DFT results

formula & symmetry & method & bulk modulus B$_{0}$ [GPa] \\
\hline
Nb$_{3}$Mo$_{3}$CuAl & R3, no. 146 & MACE-MPA-0 (machine-learned potential) & 184 \\
Hf₂PbN & P6₃/mmc & SevenNet-0 (machine-learned potential) & 145 \\
LuScTe & P4/nmm, no. 129 & MACE-MPA-0 (machine-learned potential) & 76 \\
Sr$_{2}$CoAuC & P4/mmm, no. 123 & DFT (PBEsol) & 70 \\
Pb$_{2}$GaNbO$_{6}$ & P4/mmm, no. 123 & DFT (PBEsol) & 179 \\
Be$_{2}$ZnHgSe$_{4}$ & I$\bar{4}$, no. 82 & DFT (PBEsol) & 68 \\
TaZrWMo & F-43m & r2SCAN meta-GGA & 204 \\
CoPtCu & P4/nmm, no. 129 & MACE-MPA-0 (machine-learned potential) & 189 \\